Simulation summary

Calculations on CsKAg$_{2}$F$_{6}$ in I422 with DFT-r2SCAN yield a density of states within about 0.4 eV of the Fermi level of 0.265 states/eV per atom.

Calculations on Ca incorporated on the Mg sublattice (Ca$_\text{Mg}$) in MgZrRhZn in F-43m (1 in 8) with DFT-r2SCAN yield a substitution energy of 0.89 eV.

Calculations on a (110) slab of Hf$_{2}$AgCu in P4mm (9.4 Å film) with DFT-PBEsol yield a density of states within about 0.2 eV of the Fermi level of 0.626 states/eV per atom.

Calculations on a (11-20) slab of PtCu$_{2}$ in P-3m1 (6.7 Å film) with DFT-r2SCAN yield a calculated band gap of 0.00 eV.

With DFT-PBEsol, we obtain for a neutral vacancy on the P sublattice (V$_\text{P}$) (site 2 of 2) in Al$_{6}$P$_{2}$AsSb$_{3}$ in P3m1 (48-atom cell, from the pure elements) (remark: doubtful) a formation energy of 3.17 eV.

With PET-MAD-S 1.6 (machine-learned potential), we obtain for a neutral In vacancy (next to 2 P and 2 Sb) in In2PSb in Ima2 (32-atom cell, from the pure elements) a formation energy of 2.75 eV.

With DFT-PBEsol, we obtain for Ta$_{4}$Rh$_{5}$In in P4/mmm a formation energy of -0.47 eV per atom.

Calculations on a (11-20) slab of LiBeAs in P6$_{3}$mc (3.8 Å film) with DFT-r2SCAN yield an electron affinity of 2.56 eV.

Calculations on Hf3NbC4 in Cmmm with DFT-r2SCAN yield a density of states within about 0.4 eV of the Fermi level of 0.211 states/eV per atom.

With r2SCAN+D3(BJ), we obtain for Ge incorporated on the P sublattice (Ge$_\text{P}$) (site 2 of 2) in GaAl$_{6}$P$_{4}$As$_{3}$ in Imm2 (1 in 8) (remark: doubtful) a net spin moment of the cell of 0.226 μB and a largest spin moment on one atom of 0.043 μB.

With DFT-r2SCAN, we obtain for a slab cut parallel to the (100) plane of InAlO$_{3}$ (about 10 Å thick (on the ordered crystal's own axes)) an ionization potential of 7.05 eV.

Calculations on Sb incorporated on the Sn sublattice (Sb$_\text{Sn}$) in CrSnO$_{2}$ in P6$_{3}$/mmc (1 in 8) with rev-vdW-DF2 yield a density of states within about 0.4 eV of the Fermi level of 0.155 states/eV per atom, a spin polarisation near the Fermi level of 27.59 %, a net spin moment of the cell of 23.67 μB and a largest spin moment on one atom of 2.870 μB.